compound & case & theory & remark & harmonic wavenumber [cm⁻¹] \\
\hline
low-cristobalite SiO2(101) (single-silanol coverage: 4.9 nm⁻²) & band of the O-H stretch of weakly hydrogen-bonded OH bonded to Si (one mode per cell) at the reacting site before the step O-MoCl4* + N2H4 → O-MoCl3(NHNH2)* + HCl (earlier: MoCl5 binds at O-H and loses Cl as HCl), cell covering 1.6 square nanometres & rev-vdW-DF2 & such values missed their lab check in r2SCAN+rVV10 & 3529 \\
a-Si3N4 surface (4.3 NH2 nm⁻², 4.3 NH nm⁻²) & band of the bend of NH bonded to Hf and two Si (the lower in wavenumber of 2 such; one mode per cell) at the reacting site after the step N-H* + Hf(NMe2)4 → N-Hf(NMe2)3* + HNMe2, cell covering 1.2 square nanometres & r²SCAN+rVV10 & such values missed their lab check in r2SCAN+rVV10; one small patch, and a learned potential made the glass; the product may have lower forms & 959 \\